Simulation summary

r2SCAN predicts that the (1 1 1) surface of A15 Mo3Al [Pm-3n, No. 223] (terminated by a half-occupied layer of Al over 3 Mo) has a work function of 4.10 eV.
r2SCAN predicts that the (2 0 1) surface of monoclinic Sc6Zr2O [C2/m, No. 12] (terminated by Sc over 2 Sc) has a work function of 3.47 eV.
r2SCAN gives the (1 0 0) surface of tetragonal Y5Al3C4 [P4/mbm, No. 127] (terminated by Y over Al) a work function of 2.82 eV.
r2SCAN gives the (0 0 1) surface of tetragonal U4Al7Si5 [I4/mmm, No. 139] (terminated by 4 Al over 4 Al) a work function of 3.98 eV.
r2SCAN gives the (112) surface of Pd5AlGe [P4/mmm] (ending in 2 Pd over PdAlGe) a work function of 4.77 eV.
r2SCAN gives the (1 0 0) surface of cubic ScAu [Pm-3m, No. 221] (terminated by a half-occupied layer of Au over Sc) a work function of 4.24 eV.
r2SCAN gives the (001) surface of Ta4NiP [P4/mcc] (ending in NiP over 4 Ta) a work function of 4.42 eV.
r2SCAN gives the (1 0 0) surface of tetragonal Sr4YIn5 [P4/mmm, No. 123] (terminated by 5 In over Sr4Y) a work function of 3.99 eV.